Computed values

Compound & Symmetry & System & Method & Remark & Result \\
\hline
trigonal Sc$_{2}$AlGaP$_{4}$ & P3m1 & - & DFT-PBEsol & - & theoretical density 2.812 g/cm³; mean nearest-neighbour distance 2.412 Å; a 3.987 Å; c 39.95 Å; average distance from the P site to its 4 nearest neighbors 2.462 Å \\
trigonal CuFe$_{5}$Se$_{6}$ & P$\bar{3}$m1 & - & DFT-PBEsol & - & a 3.670 Å; c 15.13 Å; theoretical density 7.684 g/cm³; mean nearest-neighbour distance 2.432 Å; shortest bond length from Cu to its first coordination sphere 2.576 Å; largest Cu–ligand distance in the first coordination shell 2.647 Å \\
tetragonal Ge$_{4}$SSe$_{3}$ & P4/mmm & - & DFT-PBEsol & - & volume 20.9 Å³/atom \\
monoclinic Mg$_{2}$SnSiN$_{4}$ & C2 & at 16 GPa & DFT (r2SCAN) & - & a 9.783 Å; cell length b 4.585 Å; c 9.000 Å; theoretical density 4.675 g/cm³; mean nearest-neighbour distance 1.846 Å; shortest bond length from Mg to its first coordination sphere 1.992 Å \\
cubic Cs$_{2}$SnBr$_{6}$ & - & on the lattice of Cs2SnCl6 & HSE06@PBE & - & computed lowest direct bandgap 2.153 eV \\
cubic CsLiTa$_{2}$O$_{6}$ & Fm$\bar{3}$m & - & optB88-vdW & doubtful & harmonic mean of the directional hole effective masses 1.544 m_0 \\
tetragonal HfZrN$_{2}$ & P4/mmm & - & DFT-PBEsol & - & single-crystal elastic constant C13 103.6 GPa; single-crystal elastic constant C33 620.6 GPa; single-crystal elastic constant C44 122.8 GPa; Poisson's ratio (Voigt–Reuss–Hill average) 0.249; longitudinal sound speed in the polycrystalline material 6.853 km s⁻¹; transverse acoustic velocity v$_{T}$ in polycrystalline form 3.961 km s⁻¹ \\
tetragonal Hf$_{2}$CTe$_{2}$ & I4/mmm & - & r²SCAN+rVV10 & doubtful: it includes the strain energy of another functional's geometry & heat of formation -0.65 eV atom⁻¹ \\